Calculated properties

Within ωB97M-V/C-PCM//B3LYP-D4 with no outer waters, the aqueous equilibrium [Ag(CN)(H2O)2] + CN⁻ ⇌ [Ag(CN)2]⁻ + 2 H2O (ligand, in any protonation state: cyanide) (remark: the same calculation in ωB97M-V/SMD missed its lab check) is found to have a log10 K_assoc at T = 25 °C of 15.2.
Within PBEsol + Boltzmann transport with electron-phonon scattering, osmium (Os) (#194) (remark: the same calculation in r2SCAN missed its lab check on Hall coefficients for a constant mean free path) is found to have a weak-field ordinary Hall coefficient at 295 K with the magnetic field along the a axis of 1.22 ×10⁻¹⁰ m³/C, an ordinary part of the weak-field Hall coefficient at 295 K for H//c (R_H < 0 if electron-like) of 0.881 ×10⁻¹⁰ m³/C, a directionally averaged low-field Hall coefficient R_0 at T = 295 K of 1.11 ×10⁻¹⁰ m³/C and a μ_Hall (295 K, e-ph scattering only, from direction-averaged quantities) of 16 cm²/(V s).
Within RPBE, Co at the hcp Ru Σ7 (213̄0)[0001] symmetric tilt GB (A = 0.61 nm² per solute) (remark: only its sign in r2SCAN was checked against measurements; the host has moments that may be an artifact) is found to have a Δ(2γ_int) per solute atom in the Rice-Wang model, solute at its most stable site on either fracture surface (negative = embrittling) of -0.28 eV.
An O atom (bonded to 1 In and 2 Ga; 3.82 Å from the defect) at an O vacancy (charge 0; the missing O was bonded to 2 In and 2 Ga; nearest metals In at 2.0 Å, In at 2.0 Å, Ga at 2.1 Å, Ga at 2.5 Å and Ga at 3.1 Å) in amorphous In-Ga oxide (In:Ga = 1:5) was studied in LAK on r2SCAN geometries (remark: such values missed their lab check; a learned potential made the glass), where its NQCC C_Q for ¹⁷O equals 5.02 MHz.
the reaction Rh(cyclo[CH2CHCHCHCHCH])(MeCp)* → Rh(MeCp)* + cyclo[CH2CHCHCHCHCH]* on Rh(111) was studied in RPBE//rev-vdW-DF2 (remark: this method puts whole depositions too far uphill), where its reaction energy relative to isolated adsorbed species, without coadsorbate interactions equals -1.20 eV.
the bimolecular gas-phase addition step CH₃OH + MoOCl₄ → Mo(CH₃O)(OH)Cl₄ was studied in ωB97M-V//ωB97X-D3(BJ) (remark: not checked against measurements), where its molar reaction enthalpy Δ_rH at T = 298 K equals 18.7 kJ/mol, its Δ_rG(100 °C, 1 bar) equals 76.1 kJ/mol, its Δ_rG(200 °C, 1 bar) equals 91.8 kJ/mol, its Δ_rG(300 °C, 1 bar) equals 107.3 kJ/mol and its Δ_rG(400 °C, 1 bar) equals 122.6 kJ/mol.
the gas-phase reaction Zn(C2H5)(hfac) → ZnH(hfac) + C2H4 (hfac: hexafluoroacetylacetonate) was studied in rev-vdW-DF2//PBE0-D3(BJ) (remark: the same calculation in ωB97M-V missed its lab check), where its enthalpy change for the reaction at 298 K equals 97.2 kJ/mol.
a pair of neutral Sb and Cs atoms in vacuum (lowest electronic state found, relative to the separated-atom limit) was studied in scalar-relativistic PBE0 (remark: not checked against measurements), where its two-body interaction energy at 0.8 Å separation equals 790.7 eV, its two-body interaction energy at 0.9 Å separation equals 506.7 eV, its two-body interaction energy at 1 Å separation equals 327.7 eV, its two-body interaction energy at 1.1 Å separation equals 217.8 eV, its two-body interaction energy at 1.2 Å separation equals 148.8 eV and its two-body interaction energy at 1.3 Å separation equals 103.7 eV.